According to r2SCAN+rVV10, a single Ir adatom on Nb(100) has a distance to the nearest Nb atom (at its lowest site) of 2.59 Å, a height above the clean surface's outermost atom (at its lowest site) of 1.46 Å, a Bader charge (at its lowest site) of -1.35 e and a magnitude of its Hirshfeld spin moment (at its lowest site) of 0.36 μB.